Calculations on an In atom (with a share of the trapped electrons; neighbours O at 2.10, 2.16, 2.16 and 2.58 Å; nearest metal In at 2.75 Å; 3.05 Å from the defect) at interstitial H (charge -1; as a hydroxyl; nearest metals In at 2.6 Å, In at 2.7 Å, In at 2.7 Å, In at 2.9 Å and In at 2.9 Å) in amorphous In₂O₃ with HSE06 ΔSCF on r2SCAN geometries (remark: not checked against measurements; a learned potential made the glass; metals trap two of the electrons, and in HSE06 such forms are almost never as stable as charge +1; includes a lasting rearrangement of the glass; without the cell's charged background, about 0.2 eV higher per unit of positive charge) yield a ΔBE(In 3d) relative to the In mean in the defect-free film of -0.41 eV.
Calculations on an In atom (neighbours O at 2.08, 2.09, 2.12, 2.17 and 2.19 Å; nearest metal Zn at 3.26 Å; 2.47 Å from the defect) at an O vacancy (charge +2; the missing O was bonded to 3 In; nearest metals In at 2.5 Å, In at 2.6 Å, In at 2.6 Å, In at 3.4 Å and In at 3.4 Å) in amorphous oxide of In and Zn in the atomic ratio 5:1 with LAK ΔSCF on r2SCAN geometries (remark: not checked against measurements; a learned potential made the glass; without the cell's charged background, about 0.2 eV higher per unit of positive charge) yield a ΔBE(In 3d) relative to the In mean in the defect-free film of 0.24 eV.